First-principles data

Task: estimate the r2SCAN result for Pt6AgSb in No. 225.
Answer: volume 16 Å³/atom

Task: estimate the r2SCAN result for Ca3Mg7Zn4 in No. 12.
Answer: states at the Fermi level 0.58 per eV per atom

Task: estimate the r²SCAN+rVV10 result for Rb3NaAu2As2 in Pm.
Answer: nearest neighbours (Au–As) 2.50 Å, nearest neighbours (Na–As) 3.16 Å, nearest neighbours (Rb–As) 3.36 Å and nearest neighbours (Rb–Na) 3.45 Å

Q: What does r²SCAN+rVV10 give for In2TaF8 in P-1?
A: The wavelength (dip in reflectance) is 720 nm and the reflectance (dip in reflectance) is 4 %.

Task: estimate the r²SCAN+rVV10 result for TaVS4 in No. 10.
Answer: states at the Fermi level per eV per atom of its element (Ta 5d) 0.31, states at the Fermi level per eV per atom of its element (V 3d) 0.88 and states at the Fermi level per eV per atom of its element (S 3p) 0.14

Q: What does HSE06 give for Rb2PrGdO4 in P-3m1 (remark: 4f levels left out)?
A: The calculated least direct gap is 4.91 eV.

Q: What does r²SCAN+rVV10 give for ordered Zr0.5Ti0.5S2 in No. 10?
A: The mean electron effective mass is 0.78 m_e.

Q: What does r2SCAN give for Ra2ScIrO6 in No. 225?
A: The reflectance (450 nm) is 12 %, the reflectance (550 nm) is 22 %, the reflectance (633 nm) is 21 % and the reflectance (650 nm) is 21 %.

Task: estimate the r²SCAN+U result for Na2NpSnO6 in No. 14.
Answer: electrons per atom (filled shells, Sn 5p) 0.9, band centre from the valence band top (filled shells, Sn 5p) -3.75 eV, electrons per atom (filled shells, O 2p) 4.8 and band centre from the valence band top (filled shells, O 2p) -1.94 eV

Q: What does r2SCAN give for MoSi2-type Zr2Cu?
A: The nearest neighbours (Zr–Cu) is 2.85 Å.

Task: estimate the HSE06 result for KLiS in No. 129.
Answer: calculated least direct gap 4.20 eV and calculated band gap with spin-orbit coupling 4.13 eV

Q: What does r2SCAN give for Y2HfIr4Ga3 in No. 115?
A: The permittivity at 633 nm (ε1) is 2.4 and the permittivity at 633 nm (ε2) is 17.

Q: What does HSE06 give for NaCaAs in Pnma?
A: The calculated least direct gap is 1.79 eV and the calculated band gap with spin-orbit coupling is 1.73 eV.

Task: estimate the r²SCAN+U result for Mn4O7F in No. 5.
Answer: magnetisation 1.32 T and spin polarisation at Fermi level 100 %

Task: estimate the r2SCAN result for CoRh2 in No. 164.
Answer: reflectance (450 nm) 72 %, reflectance (550 nm) 76 %, reflectance (633 nm) 78 % and reflectance (650 nm) 79 %

Task: estimate the r²SCAN+rVV10 shifted to the HSE06 gap result for Rb2InP2S7 in C2/m.
Answer: refractive index at 589 nm (at 15° from a) 2.08, refractive index at 589 nm (along b) 2.25 and refractive index at 589 nm (at 35° from c) 2.25